Computed values

## C6H8CdCl2N2 in P21/m
r2SCAN+rVV10 results
computed band gap: 3.44 eV

## Sc3HfZn4 in P4/mmm
r²SCAN results
shear modulus: 50.8 GPa
Young's modulus: 128 GPa
Poisson ratio: 0.27
density: 6.54 g/cm³
hydrostatic bulk modulus: 91.5 GPa
universal anisotropy index: 1.6

## Ba2Ni2Ga in R-3m
r2SCAN+rVV10 results
plasma frequency: 3.54 eV
rms Fermi velocity: 4.23 ×10⁵ m/s
resistivity times mean free path: 18.4 ×10⁻¹⁶ Ω m²
lowest plasma frequency: 1.91 eV
highest plasma frequency: 4.12 eV
resistivity times mean free path along best axis: 14.3 ×10⁻¹⁶ Ω m²

## In3CrO6 in P21/c
r2SCAN+U shifted to the HSE06 gap results
computed onset above band gap: 1.14 eV
onset of direct absorption at 10 per μm: 4.27 eV
direct absorption at 589 nm: 0.00 per μm
efficiency of an ideal solar cell 0.5 μm thick by direct absorption: 2.0 %

## C4H4CdN10 in Pbcn
r2SCAN+rVV10 results
computed least direct gap: 1.20 eV

## C8H15NO6 in P1
r2SCAN+rVV10 results
electrons per atom (filled shells, C 2p): 2.6
band centre from the valence band top (filled shells, C 2p): -4.46 eV
electrons per atom (filled shells, H 1s): 0.7
band centre from the valence band top (filled shells, H 1s): -5.19 eV
electrons per atom (filled shells, O 2p): 4.7
band centre from the valence band top (filled shells, O 2p): -3.47 eV

## Mg2AgAu3 in P4/mmm
r²SCAN results
interband ε2 (3 eV): 3.1
interband ε2 (5 eV): 3.3

## FeCo in P4mm
r²SCAN results
plasma frequency: 6.61 eV
rms Fermi velocity: 6.47 ×10⁵ m/s
resistivity times mean free path: 10.3 ×10⁻¹⁶ Ω m²
lowest plasma frequency: 6.56 eV
highest plasma frequency: 6.64 eV
resistivity times mean free path along best axis: 9.54 ×10⁻¹⁶ Ω m²